DFT results

Q: What does AM05 give for tetragonal AlRe₂ (space group I4/mmm)?
A: The ΔHf is -0.3 eV per atom.